We ran harmonic transition-state theory on rev-vdW-DF2 on Al(CH<sub>3</sub>)<sub>2</sub>Cl(ads) → Al(CH<sub>3</sub>)Cl(ads) + CH<sub>3</sub>(ads) on Al<sub>3</sub>Ta(110) (Al termination, Cl precoverage 8.6 nm⁻²) (1.4 nm² surface supercell) (remark: this method missed its lab check on clean surfaces' barriers; the layer has a lower arrangement that the search missed; the surface itself rearranges; may include a further rebuilding of the surface; no saddle, and the path may rise further; may be too fast, as any rise to the separated fragments isn't counted) and found that its common logarithm of the reaction probability per surface collision from the gas phase at 300 °C, layer blocking not included is -14.0.

When an O atom (bonded to 3 In; 2.64 Å from the defect) at an O vacancy (charge +2; the missing O was bonded to 2 In and 1 Ga; nearest metals Ga at 2.0 Å, In at 2.0 Å, In at 2.5 Å, In at 3.4 Å and In at 3.4 Å) in amorphous In-Ga oxide (In:Ga = 2:1) is calculated with HSE06 on r2SCAN geometries (remark: such values missed their lab check; a learned potential made the glass), the ¹⁷O quadrupole coupling constant (C_Q) is 4.91 MHz.

When solid Li2(hmds)2(C5H10O)2 (C5H10O has SMILES C1CCOCC1) (P21/c molecular crystal with 4 formula units in the primitive unit cell) is calculated with rev-vdW-DF2, the ρ<sub>calc</sub> is 1.071 g/cc and the lattice constant along the unique axis is 19.600 Å.

When aqueous HF-mediated cleavage of B-O in [B(OH)<sub>3</sub>-OSiH<sub>3</sub>]⁻, a cluster mimicking borosilicate glass (dissociative mechanism, 3 additional explicit waters, etchant concentration 1 mol/L) is calculated with r2SCAN-D4/SMD//B3LYP-D4 (remark: this method missed its lab check), the activation free energy at 25 °C (largest rise from the reactants or any earlier minimum) is 36.7 kJ/mol and the log10 of the Eyring rate constant per bond (s⁻¹) at 25 °C and 1 M etchant is 6.4.

We ran DFT (PBEsol) on an uncharged 180° domain wall in an SnS-type monolayer of Sn2SeTe (Sn and Se above, Sn and Te below) (started on a row with a lower metal, two walls per 10 cells) (remark: not checked against measurements; the wall may be at a saddle, and functionals differ widely) and found that its DW energy E<sub>DW</sub> (negative if the striped state is preferred) is 9.66 meV/Å, its maximum-slope wall width between rows is 11.3 Å and its maximum polar displacement between domain walls normalized to the single-domain value is 0.92.

We ran PBEsol (partly with r2SCAN force constants) + T-matrix and Boltzmann transport on the point defect B<sub>i</sub> in wurtzite GaN (charge state +1, free-carrier scattering neglected, defect concentration 1 × 10²⁰ cm⁻³) (remark: the same calculation in r2SCAN missed its lab check on dopants that give free carriers; the defect's scattering is probably a little low) and found that its 300 K lattice thermal conductivity k<sub>⊥c</sub> is 113 W m⁻¹ K⁻¹ and its phonon thermal conductivity parallel to the c-axis at room temperature is 106 W m⁻¹ K⁻¹.

We ran ωB97M-V//ωB97X-D3(BJ) on the gas-phase dissociation Zr(NMe2)3⁺ → Zr(NMe2)2 + NMe2⁺ (rearranged) (remark: not checked against measurements; a ground state's spin is unsure; spin-contaminated) and found that its 0 K dissociation energy is 4.43 eV.

When the band of the C-H stretch of CH bonded to two C, Mo and Pt (mixed with the C-H stretch of CH bonded to two C and three Mo; one mode per cell) at the reacting site after the step Pt(MeCp)Me3 → Pt(MeCp)Me2* + Me* on bare Mo(110) (1.1 nm² cell) is calculated with DFT (PBEsol) (remark: not checked against measurements; other bonds also changed, which the equation doesn't show; the product may have lower forms), the IR intensity per cell with the field normal to the surface is 1.0 km/mol.